DFT results

Within r²SCAN+rVV10, AcLuSe3 [Cmcm] is found to have a V/N of 28 Å3/atom.